Cs3 K1 O6 Te2 [#150] by r²SCAN+rVV10 -> electron band mass 1.85 m_0
Ag8InAl6TcF32 [P-1] by HSE06 -> calculated band gap 2.08 eV
Ni3 Sb3 Ti2 [#44], (100)-oriented surface, slab: large by r2SCAN -> energy of hydrogen adsorption with the regularized-restored SCAN (r²SCAN) functional -0.58 eV, energy of nitrogen adsorption with the regularized-restored SCAN (r²SCAN) functional -0.87 eV, E_ads(H) − E_ads(N) (r2SCAN) 0.29 eV
RhIr6 [R-3] by r2SCAN -> V/N 14.1 Å³ per atom
Ti2Os4SnGe [P4/mmm], (113) surface by r2SCAN -> surface energy 2.51 J m-2
Br1 K3 O1 [#62], non-spin-polarized by r²SCAN+rVV10 -> calculated density 2.62 g cm⁻³, energy of cohesion 2.93 eV/atom
As3 Sb3 Se8 W4 [#143] by HSE06+D3 -> calculated direct gap Eg^dir 1.19 eV, calculated density 7.80 g cm⁻³
Ta1 W2 [#164], (01-11)-oriented surface by r2SCAN -> surface energy 3.21 J m-2